Simulation summary

When ErBiO4 (C2/c, #15) is calculated with r2SCAN, the electron effective mass m_n* (density of states) is 0.34 m_0, the conduction-band effective DOS at 300 K is 4.9e+18 per cm³, the energy separation between the two lowest conduction bands is 1.41 eV, the effective mass of a hole (m*_h) is 3.5 m_0, the hole density-of-states effective mass is 3.4 m_0 and the N_v at 300 K is 1.6e+20 per cm³.
When Ba3Y2MoO9 (Immm, #71) is calculated with r2SCAN, the electron effective mass m_n* (density of states) is 3.1 m_0, the conduction-band effective DOS at 300 K is 1.3e+20 per cm³, the energy separation between the two lowest conduction bands is 0.05 eV, the effective mass of a hole (m*_h) is 0.82 m_0, the hole density-of-states effective mass is 5.4 m_0 and the N_v at 300 K is 3.1e+20 per cm³.
When antiperovskite rubidium auride oxide is calculated with r2SCAN+rVV10, the electron effective mass m_n* (density of states) is 0.75 m_0, the conduction-band effective DOS at 300 K is 1.6e+19 per cm³, the energy separation between the two lowest conduction bands is 2.03 eV, the effective mass of a hole (m*_h) is 1.5 m_0, the hole density-of-states effective mass is 6.0 m_0 and the N_v at 300 K is 3.7e+20 per cm³.
When K3Pm3US8 (R-3m, #166) is calculated with r2SCAN+rVV10, the electron effective mass m_n* (density of states) is 9.1 m_0, the conduction-band effective DOS at 300 K is 6.9e+20 per cm³, the energy difference from the first conduction band to the next with the same spin is 0.13 eV, the effective mass of a hole (m*_h) is 19 m_0, the hole density-of-states effective mass is 9.8 m_0 and the N_v at 300 K is 7.7e+20 per cm³.
When C10H10Cl10Cu3N2 (P-1) is calculated with r2SCAN+rVV10, the electron effective mass m_n* (density of states) is 14 m_0, the conduction-band effective DOS at 300 K is 1.4e+21 per cm³, the energy difference from the first conduction band to the next with the same spin is 0.22 eV, the separation between the spin-up and spin-down conduction band minima is 0.21 eV, the hole density-of-states effective mass is 11 m_0 and the N_v at 300 K is 8.8e+20 per cm³.
When C12H11NO2S (P-1, #2) is calculated with r2SCAN+rVV10, the electron effective mass m_n* (density of states) is 4.3 m_0, the conduction-band effective DOS at 300 K is 2.3e+20 per cm³, the energy separation between the two lowest conduction bands is 0.14 eV, the effective mass of a hole (m*_h) is 5.6 m_0, the hole density-of-states effective mass is 5.4 m_0 and the N_v at 300 K is 3.1e+20 per cm³.
When Rb2NaRhBr6 (P-3m1, #164) is calculated with r2SCAN+rVV10, the electron effective mass m_n* (density of states) is 3.4 m_0, the conduction-band effective DOS at 300 K is 1.6e+20 per cm³, the energy separation between the two lowest conduction bands is 0.44 eV, the effective mass of a hole (m*_h) is 4.9 m_0, the hole density-of-states effective mass is 8.0 m_0 and the N_v at 300 K is 5.7e+20 per cm³.
We ran r2SCAN+rVV10 on Ba4OBr6 (P63mc) and found that its electron effective mass m_n* (density of states) is 0.53 m_0, its conduction-band effective DOS at 300 K is 9.6e+18 per cm³, its energy separation between the two lowest conduction bands is 0.08 eV, its effective mass of a hole (m*_h) is 11 m_0, its hole density-of-states effective mass is 13 m_0 and its N_v at 300 K is 1.2e+21 per cm³.
We ran r2SCAN on CaTcF6 (R-3, #148) and found that its electron effective mass m_n* (density of states) is 42 m_0, its conduction-band effective DOS at 300 K is 6.8e+21 per cm³, its energy difference from the first conduction band to the next with the same spin is 0.00 eV, its effective mass of a hole (m*_h) is 38 m_0, its hole density-of-states effective mass is 34 m_0 and its N_v at 300 K is 4.9e+21 per cm³.
When zircon-type LuVO4 (I41/amd) is calculated with r2SCAN, the electron effective mass m_n* (density of states) is 1.2 m_0, the conduction-band effective DOS at 300 K is 3.4e+19 per cm³, the energy separation between the two lowest conduction bands is 0.50 eV, the effective mass of a hole (m*_h) is 5.7 m_0, the hole density-of-states effective mass is 7.4 m_0 and the N_v at 300 K is 5e+20 per cm³.
When Li9Mg3(PO4)4F3 (P63) is calculated with r2SCAN, the electron effective mass m_n* (density of states) is 0.60 m_0, the conduction-band effective DOS at 300 K is 1.2e+19 per cm³, the energy separation between the two lowest conduction bands is 0.92 eV, the effective mass of a hole (m*_h) is 9.7 m_0, the hole density-of-states effective mass is 8.0 m_0 and the N_v at 300 K is 5.7e+20 per cm³.
When FeAlO3 (R-3, #148) is calculated with r2SCAN+U, the electron effective mass m_n* (density of states) is 16 m_0, the conduction-band effective DOS at 300 K is 1.6e+21 per cm³, the energy difference from the first conduction band to the next with the same spin is 0.00 eV, the effective mass of a hole (m*_h) is 4.8 m_0, the hole density-of-states effective mass is 10 m_0 and the N_v at 300 K is 8e+20 per cm³.
We ran r2SCAN on Rb2NaPuO4 (P2/m, #10) and found that its electron effective mass m_n* (density of states) is 17 m_0, its conduction-band effective DOS at 300 K is 1.7e+21 per cm³, its energy difference from the first conduction band to the next with the same spin is 0.19 eV, its effective mass of a hole (m*_h) is 7.6 m_0, its hole density-of-states effective mass is 10 m_0 and its N_v at 300 K is 8e+20 per cm³.
We ran r2SCAN on EuAg2SnS4 (I222, #23) and found that its electron effective mass m_n* (density of states) is 0.31 m_0, its conduction-band effective DOS at 300 K is 4.4e+18 per cm³, its energy difference from the first conduction band to the next with the same spin is 0.55 eV, its hole density-of-states effective mass is 40 m_0, its N_v at 300 K is 6.3e+21 per cm³ and its valence-band separation E_v1 − E_v2 within the VBM spin channel is 0.00 eV.
When FeTeCl7 (P1, #1) is calculated with r2SCAN+U+rVV10, the electron effective mass m_n* (density of states) is 11 m_0, the conduction-band effective DOS at 300 K is 8.9e+20 per cm³, the energy difference from the first conduction band to the next with the same spin is 0.02 eV, the separation between the spin-up and spin-down conduction band minima is 0.04 eV, the effective mass of a hole (m*_h) is 4.4 m_0 and the hole density-of-states effective mass is 6.1 m_0.
When RbBa2Ni2F9 (R3m, #160) is calculated with r2SCAN+U, the electron effective mass m_n* (density of states) is 14 m_0, the conduction-band effective DOS at 300 K is 1.3e+21 per cm³, the energy difference from the first conduction band to the next with the same spin is 0.05 eV, the separation between the spin-up and spin-down conduction band minima is 0.02 eV, the hole density-of-states effective mass is 33 m_0 and the N_v at 300 K is 4.8e+21 per cm³.